DFT results

r2SCAN predicts that a Ga atom (bonded to 4 O; 2.71 Å from the defect) at an O vacancy holding two H (charge 0; as two H on metals; the missing O was bonded to 1 In, 1 Ga and 1 Zn; nearest metals Zn at 2.6 Å, In at 2.6 Å, Ga at 2.7 Å, Zn at 2.9 Å and Zn at 3.2 Å) in low-density amorphous InGaZnO4 (5.53 g/cm³) (remark: such values missed their lab check; a learned potential made the glass) has a quadrupole coupling C_Q of ⁷¹Ga of 23.8 MHz and a field-gradient asymmetry η of 0.58.